Calculated properties

When Pt4Pd (R-3m) (+0.8% biaxial strain in the (0001) plane) is calculated with SCAN, the average DOS within approximately ±0.2 eV of the Fermi level is 1.732 states/eV per atom.
We ran rev-vdW-DF2 on ScTaP<sub>2</sub>Cl<sub>2</sub> (P-6m2) and found that its average DOS within approximately ±0.2 eV of the Fermi level is 0.594 states/eV per atom.
We ran WC on MnCoPtNi (Imma) (-2% biaxial strain in the (001) plane) and found that its average DOS within approximately ±0.2 eV of the Fermi level is 1.208 states/eV per atom, its spin polarisation of the electronic states near the Fermi level is 23.85 % and its largest local magnetic moment (spin contribution) is 2.808 μ_B.
When PbSiGe<sub>2</sub> (Pmm2) (+4.5% shear strain between [100] and [001]) is calculated with LDA, the average DOS within approximately ±0.2 eV of the Fermi level is 0.057 states/eV per atom, the E<sub>strain</sub> is 7.731 meV per atom and the shear stress σ<sub>s</sub> is 2.210 GPa.
When cubic Laves phase TaV<sub>2</sub> (on the lattice of HfV2) is calculated with rVV10, the average DOS within approximately ±0.2 eV of the Fermi level is 1.459 states/eV per atom.
We ran PBE on InGaNAs (R3m) (remark: doubtful) and found that its average DOS within approximately ±0.2 eV of the Fermi level is 0.312 states/eV per atom and its Fermi-surface average of v<sub>F</sub> is 3.628 10⁵ m/s.
When Si<sub>2</sub>CGe (P3m1) is calculated with revTPSS, the average DOS within approximately ±0.2 eV of the Fermi level is 0.244 states/eV per atom.
When Ti3Nb2CN4 (R3m) (-1% uniaxial strain along [0001]) is calculated with PBEsol, the average DOS within approximately ±0.2 eV of the Fermi level is 0.377 states/eV per atom, the E<sub>strain</sub> is 1.252 meV per atom and the axial stress under uniaxial loading (tensile positive) is -3.627 GPa.